{"formula": "Ga3BN2P2", "sg": "P3m1", "case": "neutral B vacancy, 32-atom cell", "xc": "DFT-PBEsol", "density of electronic states g(E) within roughly 0.4 eV on either side of the Fermi level [states/eV per atom]": 0.127}
{"formula": "TaMo3S4Se4", "case": "sheet", "xc": "hybrid DFT (HSE06)", "density of electronic states g(E) within roughly 0.4 eV on either side of the Fermi level [states/eV per atom]": 0.195}
{"formula": "tetragonal La5Cu2Bi", "sg": "I4/mcm", "case": "Sb_Bi, 1-in-4 replacement", "xc": "optB88-vdW", "density of electronic states g(E) within roughly 0.4 eV on either side of the Fermi level [states/eV per atom]": 1.200}
{"formula": "Nb5Cr", "sg": "Cmmm", "xc": "DFT-PBEsol", "density of electronic states g(E) within roughly 0.4 eV on either side of the Fermi level [states/eV per atom]": 1.252}
{"formula": "C15 TiCo2", "xc": "DFT (r2SCAN)", "density of electronic states g(E) within roughly 0.4 eV on either side of the Fermi level [states/eV per atom]": 1.300}
{"formula": "tetragonal SrCaRh2Ge2", "sg": "P4mm", "xc": "r2SCAN+D3(BJ)-ATM+SOC", "density of electronic states g(E) within roughly 0.4 eV on either side of the Fermi level [states/eV per atom]": 0.558}
{"formula": "tetragonal Zr4RhGa", "sg": "I422", "case": "neutral Rh_Zr, 24-atom simulation cell", "xc": "DFT-PBEsol", "density of electronic states g(E) within roughly 0.4 eV on either side of the Fermi level [states/eV per atom]": 1.029}
{"formula": "monoclinic Ta2WS5Se", "sg": "Cm", "case": "Te_S (site 3 of 3), 1-in-20 replacement", "xc": "SCAN+rVV10", "density of electronic states g(E) within roughly 0.4 eV on either side of the Fermi level [states/eV per atom]": 0.496}